Simulation summary

With HSE06-D3(BJ)//r²SCAN+rVV10 with a CCSD(T) cluster correction, we obtain for the etch step (*O)2SiF2 + HF(g) + H2O(g) → (*O)SiF3 + *OH + H2O(g) (HF breaking the Si-O back bond, with H2O as the proton's relay; once the site has reacted with 1 HF) on α-SiO2 (quartz) (10-10) with 7.6 vicinal Si–OH per nm² (1.31 nm² supercell) (remark: r2SCAN+rVV10 missed its lab check on barriers; a lower path may exist) a reaction barrier measured from the adsorbed initial state of 1.33 eV, a transition-state energy relative to the separated reactants of 0.18 eV and a reverse barrier height measured from the adsorbed product state of 0.38 eV.